Calculated properties

crystal; space group; system; theory; result
Ir2PdGa3; P4/mmm; -; MACE-MPA-0 (machine-learned potential); lowest optical phonon at the zone centre (negative if imaginary) 40.79 cm⁻¹
La3Ni2Au; P4/mmm; fixed Y3Ni2Au cell; HISS; theoretical band gap 0.0 eV